Computed values

- Ag2PbTe3 (space group Cm): r2SCAN density of states within about 0.4 eV of the Fermi energy 0.413 states/eV per atom
- fergusonite yttrium orthoniobate (space group C2/c), Hf_Nb defect, 1 of 4 replaced: M06-SX theoretical width of the largest electronic gap close to EF 4.731 eV, theoretical HOMO-LUMO energy gap ΔEHL 0.534 eV, net spin magnetisation per cell 1 μ_B, maximum site-projected spin moment 0.337 μ_B [measured: undoped YNbO4 (C2/c): optical gap 4.1 eV (absorbance spectrum)]
- Pt2Cu (space group Cmcm), (100) slab, thickness t = 3.8 Å: PBEsol density of states within about 0.2 eV of the Fermi energy 1.406 states/eV per atom
- AgInSn3 (space group C2/m): HSE06 theoretical energy gap 0.00 eV